{"formula": "SrF2(111)", "case": "reaction SrI2* → Sr vacancy + SrI2(g) at a top Sr atom (originally bonded to 7 F), 1.29 nm² cell", "xc": "RPBE//r²SCAN+rVV10", "remark": "not checked against measurements; a state may be metastable", "desorption energy of the etch product [eV]": 4.15}
{"formula": "SiOₓ glass (x = 1.5, simulated as Si44O66)", "case": "reaction Si-Si + HCl → Si-Cl + H-Si of one molecule with one Si-Si bond, attack at Si bearing 2 O and 2 Si, leaving Si bearing 3 O and 1 Si at 107°, 108° and 116° to the reacting bond, one 2.3 Å bond chosen for low transition-state energy", "xc": "rev-vdW-DF2 on r²SCAN+rVV10 geometries", "remark": "the same calculation in r2SCAN+rVV10 missed its lab check on reaction energies; the glass is a bond-switching model", "reaction energy (from the free gas and the empty glass, negative if favourable) [eV]": -0.19}
{"formula": "fluorinated (-111)-oriented slab of monoclinic ZrO2 with 18.0 × 10¹⁴ fluorine atoms per cm²", "case": "reaction Zr(acnac)2* + 2 F* → Zr vacancy + ZrF2(acnac)2(g) (acnac = 4-iminopent-2-en-2-olate) at a top Zr atom (originally bonded to 6 F; already out on the surface, 6.4 Å from its lattice site), for a reconstructed variant of the surface, lateral cell area 1.33 nm²", "xc": "HSE06-D3(BJ)//r²SCAN+rVV10", "remark": "not checked against measurements; includes a rearrangement of the surface; the surface has many rebuilt forms, and lower ones may exist; the surface is metastable, as it has a lower form", "desorption energy of the etch product [eV]": 4.05}
{"formula": "2×2 adatom structure of clean Si(111)", "case": "band of the Si-H stretch of SiH bonded to three Si (one mode per cell) at the reacting site after the step AsH3(g) → AsH2* + H* (at an adatom and the nearest rest atom (bare Si and bare Si)), 1.5 nm² per periodic cell", "xc": "r²SCAN+rVV10", "remark": "not checked against measurements; the product may have lower forms", "infrared intensity (per cell, field normal to the surface) [km/mol]": 6.7}
{"formula": "heavily germanium-doped ZnO (P63mc, 6.25% of the zinc replaced, 2.6×10²¹ dopant atoms/cm³)", "case": "neutral dopant array, unrelaxed cell (undoped r2SCAN lattice), site symmetry m, SOC off", "xc": "HSE06 on r²SCAN geometries", "remark": "not checked against measurements; the conduction band edge is ill-defined", "shift on doping of the lowest level into which the conduction band edge splits [eV]": -1.845, "spectral weight of the lowest level into which the conduction band edge splits [%]": 24, "shift on doping of the second-lowest level into which the conduction band edge splits [eV]": 0.825, "spectral weight of the second-lowest level into which the conduction band edge splits [%]": 64}
{"formula": "wurtzite AlN", "sg": "P63mc", "case": "Ga on Al's site next to a vacancy of Al, net spin 1 μB at charge -2 and 0 μB at charge -3, in a metastable form at charge -2", "xc": "HISS", "mass-weighted displacement ΔQ between the charge states (-2/-3) [amu^½ Å]": 1.62, "largest displacement of an atom between the charge states (-2/-3) [Å]": 0.13}
{"formula": "hydroxylated m-ZrO2(001) with 7.5 bridging OH per nm²", "case": "reaction O-H* + InMe3 → O-InMe2* + CH4 (first ligand exchange), A_cell = 1.07 nm²", "xc": "r²SCAN+rVV10", "remark": "charges from the smooth valence density", "Bader charge of the reacting O atom at the transition state [e]": -1.27, "Bader charge of the reacting H atom at the transition state [e]": 0.45, "Bader charge of the reacting In atom at the transition state [e]": 1.37, "Bader charge of the reacting C atom at the transition state [e]": -0.33}
{"formula": "the reaction CH3OH* → CH3* + OH* on Ru(0001) precovered with 1.3 PhEt per nm²", "case": "1.59 nm² cell, PhEt: ethylbenzene", "xc": "optB88-vdW//rev-vdW-DF2", "remark": "the same calculation in rev-vdW-DF2 missed its lab check on clean surfaces' barriers; only an estimate, as no saddle converged", "activation barrier from the adsorbed reactant [eV]": 1.06, "reverse activation barrier from the separately adsorbed products [eV]": 1.81, "energy of the transition state relative to the gas-phase reactant [eV]": 0.41}
{"formula": "CoSi2 (cobalt disilicide)", "sg": "Fm-3m", "case": "cleavage fracture on a (111) plane decorated with In_Si substitutional defects, fluorite prototype, 2.05 In/nm² or 1 per 4 primitive cells in the plane, uncharged cell, cleavage between planes with d = 1.53 Å, Si outermost on both fracture surfaces, In on the surface once the cleaved slab is relaxed", "xc": "DFT-r2SCAN", "work function (of the face with In) [eV]": 4.7}
{"formula": "amorphous InGaZnO_x (In/Ga/Zn molar ratio 2/2/1)", "case": "O atom (neighbours Ga at 1.85 Å (which has 4 O), Ga at 1.87 Å (4 O), In at 2.05 Å (5 O)), defect-free quenched configuration #8, spectral broadening 1 eV, measured ZnO peak used as the energy calibration standard", "xc": "LAK with a full core hole on r²SCAN geometries", "remark": "not checked against measurements; a learned potential made the glass", "peak cross-section of the O K-edge absorption (1st of 3 peaks) [Mb]": 0.81, "peak cross-section of the O K-edge absorption (2nd of 3 peaks) [Mb]": 1.26, "peak cross-section of the O K-edge absorption (3rd of 3 peaks) [Mb]": 0.44}
{"formula": "GaN(0001), with OH on three in four of the top Ga atoms and H2O on the rest", "case": "etch step *Ga + *OH + HBr(g) → *Ga-Br + H2O(g) (HBr turning OH into H2O), 1.05 nm² cell", "xc": "transition-state theory on RPBE//r²SCAN+rVV10", "remark": "not checked against measurements; a higher saddle may lie on the way; other bonds change too; the polar slab has an unscreened field; the products lie above the transition state; the saddle covers only a later part of the step; the saddle may be that of another motion; the surface is metastable, as it has a lower form", "log10 of the rate of crossing the barrier in s⁻¹ (from the gas at 1 Torr, per free site, 250 °C)": -0.9, "log10 of the rate of crossing the barrier in s⁻¹ (from the gas at 1 Torr, per free site, 600 °C)": -0.1, "log10 of the rate constant of crossing the barrier in s⁻¹ (from the start of the path, 25 °C)": 5.7, "log10 of the rate constant of crossing the barrier in s⁻¹ (from the start of the path, 250 °C)": 8.5}
{"formula": "aqueous Si-N scission with F⁻ as the etching species (SiF3-N(CH3)2 cluster for SiCN)", "case": "3 additional explicit H₂O, etchant at 1 mol L⁻¹, associative reaction path", "xc": "PBE0-D3(BJ)/SMD//B3LYP-D4", "remark": "this method missed its lab check", "Gibbs energy of the reactant complex relative to the separated reactants (25 °C) [kJ/mol]": 40.0, "Gibbs energy of the first intermediate relative to the separated reactants (adduct, 25 °C) [kJ/mol]": -5.7, "Gibbs energy of the second intermediate relative to the separated reactants (adduct, 25 °C) [kJ/mol]": 23.0, "Gibbs energy of the third intermediate relative to the separated reactants (adduct, 25 °C) [kJ/mol]": -63.9, "Gibbs energy of the fourth transition state relative to the separated reactants (Si-N breaks, 25 °C) [kJ/mol]": -32.1, "Gibbs energy of the product complex relative to the separated reactants (25 °C) [kJ/mol]": -68.8}
{"formula": "gas-phase Ti(CH3)3Cl + Al(CH3)3 ligand-exchange product complex before dissociation into Ti(CH3)4 and Al(CH3)2Cl", "case": "total electron spin 0", "xc": "r²SCAN-D4//ωB97X-D3(BJ)", "remark": "not checked against measurements", "enthalpy at 298 K relative to the separated reactants [kJ/mol]": -30.7}
{"formula": "CH2CHC adsorbed on the Pt(111) surface", "xc": "rev-vdW-DF2", "remark": "this method missed its lab check", "formation energy (against CH4(g) and H2(g)) [eV]": 2.57}
{"formula": "uncovered (100) face of copper", "case": "Al atom (in C2H6Al; bonded to 2 C, and to 4 Cu of the surface) of the adsorbed product of the step AlMe3 → AlMe2* + Me*, adsorbate coverage of 0.99 per nm²", "xc": "RPBE ΔSCF on r²SCAN+rVV10 geometries", "remark": "its lab check passed, but had no case like this; its calibration, in a metal, may not carry over; the product may have lower forms", "core-level Al 2p3/2 binding energy (from the Fermi level, calibrated to one measured line) [eV]": 72.40}
{"formula": "alpha-aluminum oxide", "sg": "R-3c", "case": "Tc substitutional on Al (Tc_Al), charge +1, spin 3/2, about C3 symmetry, nucleus: Al with 6 O at 1.85 to 1.98 Å, 3.52 Å from the atom with the most spin, mean of 3 alike", "xc": "DFT-HSE06", "quadrupole coupling eQVzz/h of ²⁷Al [MHz]": -1.59, "field-gradient asymmetry η": 0.89, "net spin on the atom (in its Voronoi cell) [electrons]": 0.003, "net s spin on the atom (in its PAW sphere) [electrons]": 0.001, "net p spin on the atom (in its PAW sphere) [electrons]": 0.001, "net d spin on the atom (in its PAW sphere) [electrons]": 0.001}
{"formula": "the reaction H2* + O* → OH* + H* on Si-terminated Mo3Si(110) precovered with 14.8 Si per nm²", "case": "1.35 nm² cell", "xc": "optB88-vdW//rev-vdW-DF2", "remark": "the same calculation in rev-vdW-DF2 missed its lab check on clean surfaces' barriers; the layer has a lower arrangement that the search missed; the barrier may be too high, as the path starts above the reactants' lowest state; the surface itself rearranges; a lower path, on which other bonds change too, may exist; it binds differently on the clean surface", "energy of the transition state less that on the clean surface, both relative to the gas [eV]": 0.64}
{"formula": "NH2/NH-terminated β-Si3N4(0001) (6.0 NH2/nm², 6.0 NH/nm²)", "case": "etch step (*N)2(*NH)TiF + HCl(g) → (*N)2TiClF···*NH2 (HCl adding across the Ti-N back bond (to *NH); Ti in place of the reacting Si atom), A_cell = 1.50 nm²", "xc": "r²SCAN+rVV10", "length of the new Ti-Cl bond in the product [Å]": 2.47, "length of the new N-H bond in the product [Å]": 1.04}
{"formula": "amorphous indium-zinc oxide (1:1 In:Zn)", "case": "O atom (bonded to 2 In and 2 Zn; 3.13 Å from the defect) at an O vacancy (charge 0; the missing O was bonded to 4 In; nearest metals In at 1.4 Å, In at 2.0 Å, In at 2.4 Å, In at 2.5 Å and Zn at 3.3 Å)", "xc": "LAK on r²SCAN geometries", "remark": "such values missed their lab check; a learned potential made the glass", "quadrupole coupling C_Q of ¹⁷O [MHz]": 2.40}
{"formula": "an N vacancy near the interface of Si3N4 on the polar faces of GaN", "case": "1.4 Å into the GaN from interface 1, the Ga face, (0001), of GaN against Si3N4", "xc": "TASK", "remark": "one site in one model; the defect moves or rebonds away from this site; the same calculation in HSE06 missed its lab check", "transition level above valence band of GaN (+1/-1) [eV]": 2.18}
{"formula": "reaction Al(dmap)Cl2* → AlCl2* + dmap* on Al/Cu-terminated η2-CuAl(001) (axes b < c < a)", "case": "dmap: 1-dimethylamino-2-propoxide", "xc": "rev-vdW-DF2", "remark": "this method puts whole depositions too far uphill", "reaction energy (each species adsorbed separately) [eV]": 0.36}
{"formula": "periclase (magnesium oxide)", "case": "Pt substitutional on Mg (Pt_Mg), total spin moment of 2 μB in the 0 charge state and 1 μB in the -1 charge state", "xc": "HISS", "remark": "such values missed their lab check", "vertical emission energy if radiative (electron capture at charge 0) [eV]": 0.66, "vertical photoionization energy (electron release from charge -1) [eV]": 3.83, "vertical emission energy if radiative (hole capture at charge -1) [eV]": 3.98, "vertical photoionization energy (hole release from charge 0) [eV]": 7.15}
{"formula": "clean Al(111) single-crystal surface", "case": "ordered monolayer of the carboxylic acid C3H6O2 (R-COOH → RCOO* + ½ H2, R = ethyl), 1-molecule cell, 4.84 molecules/nm²", "xc": "rev-vdW-DF2", "mean number of bonds to the surface [per molecule]": 2, "mean bond length from the molecule's O to the surface's Al [Å]": 1.93}
{"formula": "amorphous indium-gallium oxide (3:1 In:Ga)", "case": "In atom (bonded to 6 O; 3.58 Å from the defect) at interstitial H (charge +1; as a hydroxyl; nearest metals Ga at 2.4 Å, In at 2.6 Å, In at 2.7 Å, In at 3.4 Å and In at 3.6 Å)", "xc": "DFT-r2SCAN", "remark": "not checked against measurements; a learned potential made the glass; without the cell's charged background, about 0.2 eV higher per unit of positive charge; with the core hole its sign may differ", "initial-state In 1s binding-energy shift (relative to its element's mean in the defect-free film) [eV]": -0.08, "initial-state In 1s binding-energy shift (relative to the same atom without the defect) [eV]": 0.08}